Calculated properties

Task: estimate the r²SCAN+rVV10 result for Na2Ga3Sb3 (Pnma).
Answer: hole mass (along a) 0.21 m_e, hole mass (along c) 0.29 m_e and hole mass (along b) 0.70 m_e

Task: estimate the r2SCAN result for Cd3O2S (Cc).
Answer: hole mass (at 6° from c) 0.50 m_e, hole mass (along b) 2.6 m_e and hole mass (at 6° from the normal to the bc plane) 2.8 m_e

Task: estimate the r²SCAN+rVV10 result for K2AgLaCl6 (P2_1/c).
Answer: hole mass (normal to the ab plane) 1.9 m_e, hole mass (along b) 5.0 m_e and hole mass (along a) 5.8 m_e

Task: estimate the r²SCAN+rVV10 result for C13H18N2O2S (P-1).
Answer: hole mass (at 2° from c) 4.2 m_e and hole mass (at 17° from [110]) 9.6 m_e

Task: estimate the r2SCAN result for Cs7Au5O2 (Immm).
Answer: hole mass (along a) 1.0 m_e and hole mass (along b) 4.4 m_e

Q: What does r²SCAN+U give for NaAl2WO6 (C2/c)?
A: The hole mass (along [10−1]) is 11 m_e and the hole mass (along b) is 26 m_e.

Q: What does r2SCAN give for K3UO2F5 (I4_1/a)?
A: The hole mass (in the ab plane) is 13 m_e.

Q: What does r²SCAN+rVV10 give for Ba2HfTe2S2 (I4/mmm)?
A: The hole mass (in the ab plane) is 0.70 m_e and the hole mass (along c) is 0.27 m_e.

Q: What does r²SCAN+rVV10 give for C4H4CoN2O6V2 (C2/c)?
A: The hole mass (at 10° from c) is 3.7 m_e, the hole mass (at 10° from the normal to the bc plane) is 13 m_e and the hole mass (along b) is 18 m_e.

Q: What does r²SCAN+rVV10 give for Ag2Te2O5 (Ima2)?
A: The hole mass (along b) is 0.99 m_e, the hole mass (along a) is 1.5 m_e and the hole mass (along c) is 1.5 m_e.

Q: What does r²SCAN+rVV10 give for C5H9N2O8Tm (C222_1)?
A: The hole mass (along c) is 2.3 m_e, the hole mass (along b) is 14 m_e and the hole mass (along a) is 25 m_e.

Q: What does r²SCAN+rVV10 give for C2H5N3S2 (P21)?
A: The hole mass (along b) is 3.7 m_e, the hole mass (at 8° from the normal to the bc plane) is 4.5 m_e and the hole mass (at 8° from c) is 15 m_e.